Task: estimate the DFT (r2SCAN) result for the (1 1 0) surface plane of Ba-Sr-Mg-In compound BaSrMgIn (F4̄3m, no. 216) (8.8 Å film).
Answer: surface energy 0.53 J/m²

Q: What does MACE-MPA-0 (machine-learned potential) give for the (001) surface of Sb2O3 (Pccn) (10.8 Å film)?
A: The surface energy is 0.61 J/m².

Task: estimate the PBEsol+D3(BJ) result for the (0 0 1) surface plane of In₃Se₂S₂ (C2/m, no. 12) (19.9 Å film) (remark: doubtful: it includes the strain energy of another functional's geometry).
Answer: surface energy 0.52 J/m²

Q: What does DFT-PBEsol give for the (0 1 0) surface plane of Cu₂GeS₂Se (Imm2, no. 44) (5.6 Å film)?
A: The surface energy is 0.44 J/m².

Q: What does HISS give for the (0 1 0) surface plane of Zn₃Be₂SSe₄ (Cm, no. 8) (7.6 Å film) (remark: doubtful: it includes the strain energy of another functional's geometry)?
A: The surface energy is 0.40 J/m².

Task: estimate the DFT (r2SCAN) result for the (1 0 0) surface plane of Co-Au-Cu-Sn compound CoAu₃Cu₂Sn₆ (C2/m, no. 12) (13.0 Å film).
Answer: surface energy 0.90 J/m²

Task: estimate the PET-OMat-S (machine-learned potential) result for the (0001) surface plane of Cu-Al compound Cu₃Al (P6₃/mmc, no. 194) (8.4 Å film).
Answer: surface energy 1.36 J/m²

Task: estimate the hybrid DFT (HSE06) result for the (112̄0) surface plane of potassium hexafluoroiridate(V) (R3̄m, no. 166) (3.8 Å film).
Answer: surface energy 0.06 J/m²